Computed values

L10 NiFe (space group P4/mmm) | PBE | cell parameter a: 2.510 Å | c-axis lattice parameter: 3.582 Å | density: 8.426 g/cm3 | average nearest-neighbor distance: 2.510 Å | mean separation ⟨d⟩ between nickel and its 12 closest neighbors: 2.518 Å; vs measured: a = 2.533, c = 3.582 Å (tetrataenite, X-ray diffraction); NiFe (tetrataenite, P4/mmm): density = 8.275 g/cm³ (calculated from cell)
LuTlPI, ultrathin sheet, bilayer, one layer rotated by 180°, Tl directly above Lu | rev-vdW-DF2 | cell parameter a: 4.052 Å | average nearest-neighbor distance: 2.862 Å | vertical distance between the top and bottom atoms: 13.80 Å | interlayer separation d (center to center): 8.600 Å
hafnium diselenide, ultrathin sheet | PBE+D3(BJ) | cell parameter a: 3.730 Å | average nearest-neighbor distance: 2.672 Å | vertical distance between the top and bottom atoms: 3.164 Å
SnSi$_{2}$Ge$_{3}$ (space group Imm2) | PBEsol | cell parameter a: 4.046 Å | b: 12.14 Å | c-axis lattice parameter: 5.743 Å | density: 4.624 g/cm3 | average nearest-neighbor distance: 2.436 Å | mean separation ⟨d⟩ between tin and its 4 closest neighbors: 2.617 Å